Calculated properties

Task: estimate the GLLB-SC result for CaIrO3-type Al2O3 [Cmcm] (at 6 GPa).
Answer: electron effective mass 0.42 mₑ

Task: estimate the SCAN result for Ba2La2O5 [P21/c] (remark: doubtful).
Answer: electron effective mass 1.86 mₑ

Task: estimate the optB88-vdW result for C26H20N2O4Te4 [C2/c].
Answer: electron effective mass 2.05 mₑ

Q: What does HSE06 hybrid DFT give for CaTlInPbCl6 [R3] (on the lattice of CaTlInPbBr6)?
A: The electron effective mass is 0.72 mₑ.

Task: estimate the r2SCAN+rVV10 result for InNF [C2/m].
Answer: electron effective mass 0.58 mₑ

Q: What does r2SCAN+rVV10 give for Ca2CdZnO2S2 [P3m1]?
A: The electron effective mass is 0.33 mₑ.

Task: estimate the r2SCAN+rVV10 result for Ge2Sn3ZnO6 [P4mm] (at 0.5 GPa).
Answer: electron effective mass 0.38 mₑ

Task: estimate the DFT (PBEsol) result for La2NiHfO6 [R-3] (remark: not the ground state; doubtful).
Answer: electron effective mass 1.34 mₑ

Q: What does r2SCAN meta-GGA give for Li6PO5I [F-43m] (biaxially strained by +2% in the (001) plane)?
A: The electron effective mass is 0.54 mₑ.

Q: What does HSE06 hybrid DFT give for Cs2LiRhF6 [P-3m1] (remark: doubtful)?
A: The electron effective mass is 5.83 mₑ.

Q: What does BEEF-vdW give for Sr2TaNO3 [Immm] (at 6 GPa) (remark: doubtful)?
A: The electron effective mass is 0.26 mₑ.

Task: estimate the optB88-vdW result for C7H5Br2NO2 [P-1] (-3% axial strain in the [001] direction) (remark: doubtful).
Answer: electron effective mass 6.47 mₑ